a free-standing (112) film of 8 cation layers cut from tetragonal (P42/nmc) ZrO2, indexed on a 3.6 × 3.6 × 5.2 Å cell, bare by r2SCAN+rVV10 (remark: not checked against measurements; it may have no barrier to the lower form; only metastable) → mean cation–anion bond length in cation layer 1 (numbered from the surface, average of the two faces) 2.079 Å, mean cation–anion bond length in cation layer 2 (numbered from the surface, average of the two faces) 2.163 Å, mean cation–anion bond length in cation layer 3 (numbered from the surface, average of the two faces) 2.158 Å, mean cation–anion bond length in cation layer 4 (numbered from the surface, average of the two faces) 2.167 Å
unsupported (101) nanosheet comprising 8 cationic layers of orthorhombic Pca21-Hf0.5Zr0.5O2, polar axis c, Hf and Zr in alternate planes, at -1.5% biaxial strain, bare, faces named by its polarization as cut by r2SCAN+rVV10 (remark: not checked against measurements; the film left that phase as it relaxed, and what it became depends on the search) → mean cation–anion bond length in cation layer 1 (numbered from the positively polarized face) 2.072 Å, mean cation–anion bond length in cation layer 2 (numbered from the positively polarized face) 2.097 Å, mean cation–anion bond length in cation layer 3 (numbered from the positively polarized face) 2.134 Å, mean cation–anion bond length in cation layer 4 (numbered from the positively polarized face) 2.117 Å, mean cation–anion bond length in cation layer 5 (numbered from the positively polarized face) 2.109 Å, mean cation–anion bond length in cation layer 6 (numbered from the positively polarized face) 2.134 Å
a free-standing (001) film of 3 cation layers cut from polar orthorhombic (Pca21) HfO2, polar axis c, with 1 × (OH⁻ added on the positive face and H⁺ added on the negative face) per 26 Å² cell by r2SCAN+rVV10 (remark: not checked against measurements) → mean cation–anion bond length in cation layer 1 (numbered from the positively polarized face) 2.077 Å, mean cation–anion bond length in cation layer 2 (numbered from the positively polarized face) 2.130 Å, mean cation–anion bond length in cation layer 3 (numbered from the positively polarized face) 2.096 Å